r2SCAN+rVV10//rev-vdW-DF2 run on MoO2(acac)2 adsorbed on Mo(110) precovered with 1.1 acac per nm², 1.75 nm² cell, acac: acetylacetonate (remark: the same calculation in rev-vdW-DF2 missed its lab check on clean surfaces; the program warned about an electronic state; the search may have missed a lower arrangement of the layer) finished: E_ads (negative if bound) = -6.91 eV
r2SCAN+rVV10//rev-vdW-DF2 run on CO2 on Al/Co-terminated CoAl(110) in the presence of preadsorbed CO (6.6 × 10¹⁴ cm⁻²), supercell area of 0.91 nm² (remark: the same calculation in rev-vdW-DF2 missed its lab check on clean surfaces; the layer rearranges into a higher form than its reference, and a lower one may exist; the slab's lower magnetic state isn't used) finished: E_ads (negative if bound) = -0.87 eV, ΔE_ads relative to the clean surface (positive = weaker adsorption) = 0.15 eV
r2SCAN+rVV10//rev-vdW-DF2 run on Si2H6 adsorbed on Si-terminated CoSi2(111) precovered with 4.0 (Cp) per nm², supercell area of 1.49 nm² (remark: the same calculation in rev-vdW-DF2 missed its lab check on clean surfaces; the layer has a lower arrangement that the search missed) finished: E_ads (negative if bound) = -0.41 eV
HSE06-D3//r2SCAN+rVV10 run on adsorbed ZrCl4 on an unsupported MoSe2 monolayer, molecular adsorbate, areal density 0.66 nm⁻² (remark: not checked against measurements) finished: adsorption energy E_ads (negative = exothermic) = -0.82 eV
RPBE//rev-vdW-DF2 run on SiH3CH3–MoSi2(110) adsorption system (tetragonal substrate, molybdenum/silicon surface termination) (remark: the same calculation in rev-vdW-DF2 missed its lab check) finished: E_ads (negative if bound) = -0.53 eV, formation energy taking CH4(g), SiH4(g) and H2(g) as reference states = -0.21 eV
r2SCAN+rVV10//rev-vdW-DF2 run on HCOOH on the (111) surface of iridium precovered with 7.8 chlorine atoms per nm², supercell area of 1.03 nm² (remark: the same calculation in rev-vdW-DF2 missed its lab check on clean surfaces; the search may have missed a lower arrangement of the layer) finished: E_ads (negative if bound) = -0.35 eV
r2SCAN+rVV10//rev-vdW-DF2 run on H-precovered (19.2 nm⁻²), Al-terminated θ-CuAl2(001) with adsorbed HI, supercell area of 1.46 nm² (remark: the same calculation in rev-vdW-DF2 missed its lab check on clean surfaces; the surface itself rearranges) finished: E_ads (negative if bound) = -0.25 eV
rev-vdW-DF2 run on TMSDMA on the clean Nb(110) surface, molecular adsorbate, areal density 0.81 nm⁻² (remark: the same calculation in r2SCAN+rVV10 missed its lab check) finished: adsorption energy E_ads (negative = exothermic) = -0.93 eV
rev-vdW-DF2 run on CH3NC(CH3)NCH2 on the Al/Cu-terminated η2-CuAl(001) surface, with a the longest and b the shortest cell axis (remark: this method missed its lab check) finished: E_ads (negative if bound) = -3.63 eV, formation energy taking CH4(g), NH3(g) and H2(g) as reference states = 2.51 eV
r2SCAN+rVV10 run on adsorbed GeH4 on clean In0.5Ga0.5As(110), molecular adsorbate, areal density 0.69 nm⁻² (remark: this method missed its lab check; the alloy is an ordered stand-in) finished: adsorption energy E_ads (negative = exothermic) = -0.35 eV
HSE06-D3//r2SCAN+rVV10 run on aniline adsorbed on GaAs(100)-(2×2), ending in As dimers with one H each, molecular adsorbate, areal density 0.78 nm⁻² (remark: not checked against measurements) finished: adsorption energy E_ads (negative = exothermic) = -0.71 eV
r2SCAN+rVV10//rev-vdW-DF2 run on SiH4 on the Si-terminated IrSi(011) surface (axes b < a < c) with a precoverage of 8.9 Cl per nm², supercell area of 1.57 nm² (remark: the same calculation in rev-vdW-DF2 missed its lab check on clean surfaces) finished: E_ads (negative if bound) = -0.18 eV
r2SCAN+rVV10 run on Si2Cl6 on clean Si0.5Ge0.5(100), p(2×2) reconstruction with asymmetric (buckled) dimers, molecular adsorbate, areal density 0.82 nm⁻² (remark: this method missed its lab check; one random arrangement of the alloy; at best metastable, as a reacted form is lower in r2SCAN+rVV10) finished: adsorption energy E_ads (negative = exothermic) = -0.74 eV
RPBE//rev-vdW-DF2 run on Ru(dmbd)(CO)3 adsorbed on Al-terminated RuAl(100) precovered with 22.3 Ru per nm², 1.61 nm² cell, dmbd: 2,3-dimethylbutadiene (remark: the same calculation in rev-vdW-DF2 missed its lab check on clean surfaces; an adsorbed state may be short-lived; it may split as it lands; the search may have missed a lower arrangement of the layer) finished: E_ads (negative if bound) = -2.76 eV
rev-vdW-DF2 run on Cl(ads) on Al3Ta(110) (Al termination, I precoverage 2.9 nm⁻²), supercell area of 1.4 nm² (remark: this method missed its lab check on clean surfaces) finished: E_ads (negative if bound) = -3.69 eV, ΔE_ads relative to the clean surface (positive = weaker adsorption) = 0.21 eV
rev-vdW-DF2 run on EtSH adsorbed on bare Ru(10-10), coverage 1.09 per nm², intact (remark: the same calculation in r2SCAN+rVV10 missed its lab check; at best metastable, as a reacted form is lower in r2SCAN+rVV10) finished: adsorption energy E_ads (negative = exothermic) = -1.96 eV